Computed values

| Compound | Space group | Functional | Result |
|---|---|---|---|
| Y4Se3S3 | R32, #155 | PBEsol | rise of pressure for each kelvin at fixed volume and 300 K by PBEsol 1.26 MPa/K; absolute value of the change of pressure for each kelvin at fixed volume and 300 K by PBEsol 1.26 MPa/K |
| Zr2TaCN2 | I4/mmm, #139 | PBEsol | rise of pressure for each kelvin at fixed volume and 300 K by PBEsol 5.23 MPa/K; absolute value of the mean linear thermal expansion at 300 K by PBEsol 6.3 10⁻⁶/K |
| NbBe2B2 | I4/mmm | PBEsol | rise of pressure for each kelvin at fixed volume and 300 K by PBEsol 4.48 MPa/K |
| LaB6 | Pm-3m, #221 | PBEsol | rise of pressure for each kelvin at fixed volume and 300 K by PBEsol 2.79 MPa/K |
| NbSiP | P4/nmm, #129 | PBEsol | rise of pressure for each kelvin at fixed volume and 300 K by PBEsol 3.47 MPa/K |
| RbLiS | P4/nmm, #129 | PBEsol | rise of pressure for each kelvin at fixed volume and 300 K by PBEsol 2.24 MPa/K; adiabatic warming under pressure at 300 K by PBEsol 15.9 K/GPa |
| YbTiN2 | R-3m, #166 | PBEsol | rise of pressure for each kelvin at fixed volume and 300 K by PBEsol 6.55 MPa/K |
| LaAcC4 | C2/m | PBEsol | rise of pressure for each kelvin at fixed volume and 300 K by PBEsol 2.69 MPa/K |